Simulation summary

Compound  Space group  Method  Mixing enthalpy with respect to Cm Cu₂CdGeSTe₃ and Cm Ag₂CdGeSTe₃ [meV atom⁻¹]
AgCdCuGeSTe₃  P1, No. 1  DFT-HSE06  1.550